amorphous-phase Na2Si2O5, reaction Na-O + H2 → Na-H + H-O of one molecule with one Na-O bond, at one 2.41 Å bond picked for a low transition state, with the attacked Na bonded to 4 O, and the leaving O to 1 Si and 4 Na at angles of 76°, 89°, 112° and 137° to the bond, with the molecule beside it, before it reacts; r²SCAN+rVV10 (remark: a learned potential made the glass); separation between the Na under attack and the departing O: 2.41 Å; internuclear distance r between the target sodium and the molecule's hydrogen atom that attacks it: 2.48 Å; H(attacking)–H(transferred) distance: 0.75 Å; O···H distance (leaving atom to transferred atom): 2.85 Å
one Ta atom on free-standing pristine monolayer 1H-WSe2, at 4% biaxial tension; RPBE on r²SCAN+rVV10 geometries (remark: not checked against measurements; may not be converged; a trap on the path costs more to leave); cross-layer diffusion barrier starting at the landing site: 0.75 eV
(2×2)-O/Ru(0001), 0.25 ML in hcp hollow sites, band of the bend of CH bonded to two C and Ru (the 2nd highest in wavenumber of 5 such; 2 modes per cell) at the reacting site after the step RuCp2 → C10H9Ru* + H* (RuCp2 dissociates at a C-H bond of a ring), in-plane cell area of 1.0 nm²; GGA-PBEsol (remark: such values missed their lab check in r2SCAN+rVV10; the product may have lower forms); intensity-weighted mean harmonic frequency: 1217 cm⁻¹
a-Ga-Zn-O (cation ratio Ga:Zn = 2:1), O atom (bonded to 2 Ga and 2 Zn; to 1 Ga and 2 Zn without the defect; 2.54 Å from the defect) at interstitial H (charge -1; as H on metal; nearest metals Ga at 1.6 Å, Zn at 2.5 Å, Zn at 3.0 Å, Zn at 3.1 Å and Zn at 3.2 Å); r²SCAN (remark: not checked against measurements; a learned potential made the glass; usually not the lowest form at this charge; without the cell's charged background, about 0.2 eV higher per unit of positive charge; with the core hole its sign may differ); O 1s XPS binding energy shift (initial-state approximation) referenced to the mean of all O sites in the defect-free film: -0.31 eV; initial-state chemical shift of the O 1s XPS binding energy from the same atom's defect-free value: 0.22 eV